LaYRh2Ge4 (C2/m), neutral Rh vacancy, 32-atom cell | r2SCAN | electronic density of states near the Fermi level (within about 0.4 eV): 0.396 states/eV per atom
SnSi5CGe5 (Cm), neutral Si vacancy (site 4 of 5), 36-atom cell | GFN1-xTB (tight binding) | electronic density of states near the Fermi level (within about 0.4 eV): 0.311 states/eV per atom
TiMoCN (P-3m1), Nb substituting for Ti (next to 6 N), 1 in 8 | PBEsol | electronic density of states near the Fermi level (within about 0.4 eV): 0.446 states/eV per atom
trigonal TiMoSi$_{2}$C$_{4}$ (No. 156) | r2SCAN+D3(BJ)-ATM | electronic density of states near the Fermi level (within about 0.4 eV): 0.322 states/eV per atom
monoclinic Ag-Al compound Ag$_{4}$Al$_{5}$ (No. 12), lead dopant on a silver site ($\mathrm{Pb_{Ag}}$) (next to 5 Ag and 7 Al), 1/12 substitution | r2SCAN | electronic density of states near the Fermi level (within about 0.4 eV): 0.302 states/eV per atom
monoclinic Ti-Pd compound TiPd$_{2}$ (No. 12) | PBEsol (remark: doubtful: it relaxed to a cell whose proportions differ from the given one's by over 8%) | electronic density of states near the Fermi level (within about 0.4 eV): 0.646 states/eV per atom
TaNb4VC3 (P3m1) | TM | electronic density of states near the Fermi level (within about 0.4 eV): 0.478 states/eV per atom
cubic Zr-Bi compound ZrBi (No. 198) | LDA | electronic density of states near the Fermi level (within about 0.4 eV): 0.534 states/eV per atom
orthorhombic Hf$_{3}$InN (hafnium indium nitride) (No. 63), lead dopant on an indium site ($\mathrm{Pb_{In}}$), 1/6 substitution | AM05 | electronic density of states near the Fermi level (within about 0.4 eV): 0.495 states/eV per atom
triclinic Ti$_{6}$CN$_{2}$O$_{3}$ (No. 2), neutral nitrogen vacancy defect ($\mathrm{v_{N}}$), 36-atom simulation cell | HSE06 | electronic density of states near the Fermi level (within about 0.4 eV): 0.357 states/eV per atom
LaRhPd2Al4 (R-3m), neutral Pd-on-Rh antisite, 32-atom cell | r2SCAN+SOC | electronic density of states near the Fermi level (within about 0.4 eV): 0.453 states/eV per atom
orthorhombic Au$_{3}$Sb$_{2}$ (gold antimonide) (No. 72), arsenic dopant on an antimony site ($\mathrm{As_{Sb}}$), 1/12 substitution | LDA | electronic density of states near the Fermi level (within about 0.4 eV): 0.425 states/eV per atom
monoclinic Y$_{8}$P$_{4}$Se$_{3}$ (No. 12) | HSE06 | electronic density of states near the Fermi level (within about 0.4 eV): 0.294 states/eV per atom
tetragonal BaIr$_{2}$BP (No. 107), carbon dopant on a boron site ($\mathrm{C_{B}}$), 1/5 substitution | r2SCAN+SOC | electronic density of states near the Fermi level (within about 0.4 eV): 0.250 states/eV per atom
rhombohedral HfTaVC$_{2}$ (hafnium tantalum vanadium carbide) (No. 160) | TM | electronic density of states near the Fermi level (within about 0.4 eV): 0.450 states/eV per atom
orthorhombic Ti$_{3}$ZnO (titanium zinc oxide) (No. 63) | HISS | electronic density of states near the Fermi level (within about 0.4 eV): 0.417 states/eV per atom
monoclinic Ti-Co-Pd compound Ti$_{4}$Co$_{3}$Pd (No. 12) | PBEsol | electronic density of states near the Fermi level (within about 0.4 eV): 1.246 states/eV per atom | spin polarisation of the electronic states near the Fermi level: 2.91 % | largest on-site spin moment: 0.582 μ_B
tetragonal MgPd$_{5}$Te (magnesium palladium telluride) (No. 123) | r2SCAN | electronic density of states near the Fermi level (within about 0.4 eV): 0.288 states/eV per atom
orthorhombic HfZr$_{5}$AlAs$_{2}$ (hafnium zirconium aluminum arsenide) (No. 38) | r2SCAN | electronic density of states near the Fermi level (within about 0.4 eV): 0.417 states/eV per atom | VRH shear modulus G: 67.71 GPa | Young's modulus (Voigt–Reuss–Hill average): 172.2 GPa | mixing enthalpy with respect to P$\bar{6}$2m Zr$_{6}$AlAs$_{2}$ and P$\bar{6}$2m Hf$_{6}$AlAs$_{2}$: 17.09 meV atom⁻¹ | Poisson's ratio (Voigt–Reuss–Hill average): 0.271 | longitudinal acoustic velocity (polycrystalline average): 5.399 km s⁻¹
tetragonal Fe2NNiPt (P4/mmm, #123) | r2SCAN | electronic density of states near the Fermi level (within about 0.4 eV): 0.584 states/eV per atom | spin polarisation of the electronic states near the Fermi level: -65.81 % | largest on-site spin moment: 2.891 μ_B
Mg6Pd5Sn (C2/m) | r2SCAN+rVV10 | electronic density of states near the Fermi level (within about 0.4 eV): 0.337 states/eV per atom
S3 Te1 V1 W1 (#156), As-on-S substitution (As_S) (site 5 of 6), 1 in 18 | rVV10 | electronic density of states near the Fermi level (within about 0.4 eV): 0.371 states/eV per atom | spin polarisation of the electronic states near the Fermi level: -13.12 % | net spin magnetic moment per cell: 2.441 μ_B | largest on-site spin moment: 0.692 μ_B
trigonal Ti$_{6}$NO$_{2}$ (No. 162), neutral boron in an interstitial position ($\mathrm{B_{i}}$), 27-atom simulation cell | HSE06 | electronic density of states near the Fermi level (within about 0.4 eV): 0.351 states/eV per atom
LaPt4Zn (Cmmm), Hg substituting for Zn, 1 in 6 | r2SCAN | electronic density of states near the Fermi level (within about 0.4 eV): 0.397 states/eV per atom